transition-state theory on r2SCAN+rVV10 (no better than guessing on published processes) gives the initial uptake of methoxo(methyl)bis(methylcyclopentadienyl)hafnium with no inhibitor on clean Cu(111) against amorphous Al2O3 bearing 7.2 F/nm² (10 Pa precursor partial pressure) (remark: this method missed its lab check on sticking probabilities; first steps on ideal surfaces, not a film's selectivity; one patch of a glass that a learned potential made; the limits are for a further step that takes 1 s or no time; the slab has a lower form; this approach missed its lab check on selectivity; uptake on Cu(111) may be too high; uptake on fluorinated Al2O3 is rough) a lower limit of log10 of the uptake rate on Cu(111) over that on fluorinated Al2O3 (150 °C) of -5.3, a lower limit of log10 of the uptake rate on Cu(111) over that on fluorinated Al2O3 (250 °C) of -5.9, a lower limit of log10 of the uptake rate on Cu(111) over that on fluorinated Al2O3 (350 °C) of -6.1, a upper limit of log10 of the uptake rate on Cu(111) over that on fluorinated Al2O3 (150 °C) of -0.1, a upper limit of log10 of the uptake rate on Cu(111) over that on fluorinated Al2O3 (250 °C) of 7.7 and a upper limit of log10 of the uptake rate on Cu(111) over that on fluorinated Al2O3 (350 °C) of 8.7.